Computed values

formula & symmetry & functional & real part of the dielectric function at 633 nm & optical dielectric constant (imaginary part, 633 nm) \\
\hline
MgIn6Ga8 & R-3 & r²SCAN & -42 & 28 \\
HfZr₂IrAu₂Al₃ & Amm2, orthorhombic & r²SCAN & 4.7 & 20 \\
YRhGe3 & I4mm & r²SCAN & -1.4 & 26 \\
Sr2Pd3Ag & P63/mmc & r²SCAN & -1.2 & 17 \\
Am₃Bi & P6₃/mmc, hexagonal & r2SCAN+rVV10 & 1.8 & 17 \\
Ca₂PtZn₃Ga₄ & P4̄m2, tetragonal & r²SCAN & -16 & 15 \\
ZrPd₄Zn₅ & P4/mmm, tetragonal & r²SCAN & -8.3 & 10 \\
CaRhCu & Imma, orthorhombic & r²SCAN & -3.5 & 19 \\
Ca₂IrAl₃ & P6₃/mmc, hexagonal & r²SCAN & 3.5 & 21 \\
SrRuIrGa2 & I-4m2 & r²SCAN & -1.7 & 12 \\
MgHfCoPt & F4̄3m, cubic & r²SCAN & 5.1 & 18 \\
Ag₄TeSe₅ & I4/m, tetragonal & r²SCAN & 3.4 & 20 \\
Rh₃CuIn₂ & P4/mmm, tetragonal & r²SCAN & -1.5 & 21 \\
BaSrCa₂Zn & P4/mmm, tetragonal & r²SCAN & -4.8 & 6.3 \\
Sc₂ZrZnN & P4/mmm, tetragonal & r²SCAN & 13 & 16 \\
Ag₂Au₆Sb & C2/m, monoclinic & r²SCAN & -16 & 16 \\